{"compound": "KSmO2", "space_group": "R-3m", "system": "+2.25% uniaxial strain along [11-20], other dimensions held", "method": "DFT-PBEsol", "avg. NN distance rNN [Å]": 2.456, "d_min(K–first shell) [Å]": 2.801, "longest K bond length in the first coordination shell [Å]": 2.830}
{"compound": "Nb2W", "space_group": "No. 2", "system": "using the WMo2 cell parameters", "method": "DFT (r2SCAN)", "avg. NN distance rNN [Å]": 2.702, "average Nb-site bond length (8 nearest neighbors) [Å]": 2.741}
{"compound": "BrHILa", "space_group": "No. 164", "system": "using the YHBrI cell parameters", "method": "r²SCAN+D3(BJ)", "avg. NN distance rNN [Å]": 2.674, "average La-site bond length (3 nearest neighbors) [Å]": 2.255}
{"compound": "NbS2Se2Sn", "space_group": "No. 164", "system": "+1% equibiaxial strain in (0001), other strain components zero", "method": "r²SCAN+D3(BJ)", "avg. NN distance rNN [Å]": 2.592, "d_min(Se–first shell) [Å]": 2.623, "longest Se bond length in the first coordination shell [Å]": 2.623}